First-principles data

D03 AlV3 / r²SCAN shifted to the HSE06 gap / direct absorption coefficient at 589 nm 84 per μm / η_max of an ideal 0.5 μm thick solar cell (direct transitions only) 28.9 %
PtSiS [P2_13] / r²SCAN shifted to the HSE06 gap / direct absorption coefficient at 589 nm 0.00 per μm / η_max of an ideal 0.5 μm thick solar cell (direct transitions only) 15.6 %
CsCl-type calcium monotelluride / r²SCAN shifted to the HSE06 gap + spin-orbit coupling / direct absorption coefficient at 589 nm 6.5 per μm / η_max of an ideal 0.5 μm thick solar cell (direct transitions only) 2.5 %
AmAgFr2Cl6 [Fm-3m] / r²SCAN+rVV10 shifted to the HSE06 gap / direct absorption coefficient at 589 nm 0.00 per μm / η_max of an ideal 0.5 μm thick solar cell (direct transitions only) 9.4 %
PtK2 [Fm-3m] / r²SCAN shifted to the HSE06 gap / direct absorption coefficient at 589 nm 0.00 per μm / η_max of an ideal 0.5 μm thick solar cell (direct transitions only) 15.3 %
CoBiSe [P2_13] / r²SCAN shifted to the HSE06 gap + spin-orbit coupling / direct absorption coefficient at 589 nm 67 per μm / η_max of an ideal 0.5 μm thick solar cell (direct transitions only) 20.4 %
FeBi25O40 [P23] / r²SCAN+U shifted to the HSE06 gap / direct absorption coefficient at 589 nm 0.00 per μm / η_max of an ideal 0.5 μm thick solar cell (direct transitions only) 7.7 %
NiMgYbH4 [P2_13] / r²SCAN shifted to the HSE06 gap / direct absorption coefficient at 589 nm 0.00 per μm / η_max of an ideal 0.5 μm thick solar cell (direct transitions only) 11.6 %